Within PET-OMAD-S (machine-learned potential), ordered Si0.5Sn0.5O2 (P21/c) is found to have a cell volume per atom of 9.8 A^3/atom.
LaAlH6 (Fm-3m) was studied in r2SCAN meta-GGA (remark: without LO-TO splitting), where its top zone-centre optical mode equals 1906 1/cm.
Within HSE06 hybrid DFT, Sc2HfP2 (Immm) is found to have a D(E) averaged from about 0.2 eV below to about 0.2 eV above E_F of 0.464 states/eV per atom, a Voigt–Reuss–Hill shear modulus of 46.89 GPa, a Young's modulus (Voigt–Reuss–Hill average) of 119.8 GPa, a Poisson's ratio (Hill) of 0.277, a polycrystalline longitudinal sound velocity of 5.325 km/s and a v_t (polycrystal) of 2.956 km/s.
Within HISS, Sr4Au4As3P (Imm2) (remark: doubtful: it includes the strain energy of another functional's geometry) is found to have a mixing energy relative to SrAuP and SrAuAs in the Cmc21 structure of 1.201 meV/atom.